Simulation summary

1. α-cristobalite SiO2(101) with 4.9 single silanols per nm², band of the antisymmetric Ru-C stretch of CH bonded to two C and Ru (mixed with the skeletal bend at CH bonded to two C and Ru; one mode per cell) at the reacting site before the step O-Ru(C5H5)* + H2O + H2O → O-Ru(OH)* + CpH + H2O (earlier: RuCp2 binds at O-H and loses Cp as CpH), 1.6 nm² cell: rev-vdW-DF2 mean length of the stretching bonds 2.096 Å